Simulation summary

Crystal & Symmetry & System & Theory & Remark & Result \\
\hline
Ga5PAs4 & R3m & +2% biaxial strain in the (0001) plane, other dimensions held & GGA-PBE & - & energy relative to the unstrained cell 8.414 meV/atom; mean in-plane stress, positive in tension 2.923 GPa \\
lanthanum yttrium oxide LaYO₃ & P3̄m1 & +1.2% isotropic strain within the (0001) plane & DFT-LDA & - & energy relative to the unstrained cell 2.907 meV/atom; mean in-plane stress, positive in tension 2.794 GPa \\
γ-TaNO & - & ε_[001] = +1.6%, uniaxial & MACE-MPA-0 (machine-learned potential) & - & energy relative to the unstrained cell 2.784 meV/atom; uniaxial stress, positive in tension 4.025 GPa \\
RbMnTe2 & I-4m2 & +3% biaxial strain in the (001) plane, other dimensions held & DFT-LDA & doubtful & energy relative to the unstrained cell 12.47 meV/atom \\
MgZnO2 & Cm & +4.5% uniaxial strain along [010] & rigid-ion Morse (force field) & - & energy relative to the unstrained cell 5.221 meV/atom; uniaxial stress, positive in tension 2.792 GPa \\
rutile TiO₂ & P4₂/mnm & +3% isotropic strain within the (110) plane & DFT-LDA & - & energy relative to the unstrained cell 33.06 meV/atom; mean in-plane stress, positive in tension 16.80 GPa \\
rubidium cadmium antimonide RbCdSb & P4/nmm & -1.2% isotropic strain within the (001) plane & rSCAN & - & energy relative to the unstrained cell 1.581 meV/atom; mean in-plane stress, positive in tension -0.596 GPa \\
ordered Zr₀.₂₅Ti₀.₇₅O₂ & C222 & ε_[001] = +1%, uniaxial & rigid-ion Morse (force field) & - & energy relative to the unstrained cell 0.846 meV/atom; uniaxial stress, positive in tension 2.201 GPa \\
ordered In₀.₆₂₅Al₀.₃₇₅P₀.₈₇₅As₀.₁₂₅ & Cm & +3% isotropic strain within the (001) plane & GGA-PBEsol & - & energy relative to the unstrained cell 12.27 meV/atom; mean in-plane stress, positive in tension 2.700 GPa \\
ordered Cd₀.₈Hg₀.₂Se & P3m1 & -1.2% isotropic strain within the (0001) plane & CHGNet 0.3.0 (machine-learned potential) & - & energy relative to the unstrained cell 1.096 meV/atom; mean in-plane stress, positive in tension -0.471 GPa \\
LiSbO₂ & Pmma & +2% isotropic strain within the (001) plane & GGA-PBE & doubtful & energy relative to the unstrained cell 5.712 meV/atom \\
HgZnSeTe & R3m & -3% uniaxial strain along [0001], other dimensions held & Stillinger-Weber (force field) & - & energy relative to the unstrained cell 7.566 meV/atom; uniaxial stress, positive in tension -2.880 GPa \\